First-principles data

Q: What does r²SCAN+rVV10 give for orthorhombic Sr3Sn2O7 [Cmcm]?
A: The density ρ is 6.02 g/cm^3, the energy relative to the most stable decomposition products is 1 meV/atom and the cohesion energy is 5.38 eV/atom.

Q: What does r2SCAN give for a (0 0 1)-oriented tetragonal Fe4CoSiB2 surface [I4/mcm]?
A: The E_ads(O) from r2SCAN is -0.49 eV.

Q: What does r2SCAN give for Zr2CH [P3m1]?
A: The B_0 is 155 GPa.

Q: What does r2SCAN give for hexagonal Co3Si [P63/mmc]?
A: The B_0 is 216 GPa.

Q: What does r2SCAN give for monoclinic Ir3Al5 [C2/c]?
A: The average energy of a set of vacancies is 1.18 eV.

Q: What does PBEsol give for interstitial F in ScZr3N4 [Pm-3m]?
A: The binding energy E_b of one inserted F atom is -0.03 eV, the V(host + one F atom) − V(host) is 11.0 Å³ and the ΔM_tot of the cell on adding one F atom is 0.00 Bohr magnetons.

Task: estimate the derived from HSE06, and from the study of self-trapping (r²SCAN, with the carrier's self-interaction removed), with any spin-orbit correction result for cubic Ba4Zr3TiO12 [Im-3m].
Answer: calculated E_g (incl. any SOC shift) − STH level depth 2.52 eV

Task: estimate the HSE06, as a correction to r²SCAN result for a (0 1 0)-oriented surface of orthorhombic barium metavanadate (BaV2O6) [C222] (remark: a learned potential puts a cut that couldn't be used 0.23 J/m² lower).
Answer: E_vac − E_C (HSE06) 4.81 eV and ionisation energy calculated with HSE06 9.32 eV

Task: estimate the optB86b-vdW result for rhombohedral Rb2Pt2Ge [R-3m].
Answer: formation energy per atom -0.24 eV/atom

Task: estimate the r2SCAN result for tetragonal CrAl3 [I4/mmm].
Answer: magnetic moment per atom 0.00 μB/atom

Q: What does r2SCAN give for a (0001)-oriented hexagonal Hf3GaC2 surface [P63/mmc]?
A: The ΔE_ads of undissociated H2O at the r²SCAN level is -0.82 eV.

Task: estimate the r2SCAN result for tetragonal CaPd5Te [P4/mmm].
Answer: magnetic moment per atom 0.00 μB/atom

Task: estimate the r2SCAN result for tetragonal Ba3Pd2Zn7 [I4/mmm].
Answer: formation energy per atom -0.28 eV/atom

Task: estimate the r2SCAN result for cubic Ba4Ir6O19 [I23] (remark: with most of the surface rearranged).
Answer: elongation ratio of the Wulff shape 1, flatness of the equilibrium crystal habit 1, Wulff area ratio A_{hkl}/A_total for the dominant form 36 %, Wulff-averaged surface energy 1.082 J m⁻², ΔE_f (5 nm particle) -1.453 eV/atom and particle sphericity from the Wulff construction 0.97

Q: What does r2SCAN give for a H interstitial (H(i)) in orthorhombic HfNb2Tc [Immm]?
A: The binding energy E_b of one inserted H atom is 0.33 eV, the V(host + one H atom) − V(host) is 3.4 Å³ and the ΔM_tot of the cell on adding one H atom is 0.00 Bohr magnetons.

Task: estimate the HSE06 result for orthorhombic Ba2Sb2O7 [Imma].
Answer: calculated minimum direct energy gap 3.21 eV and bandgap calculated with spin–orbit coupling (SOC) 2.86 eV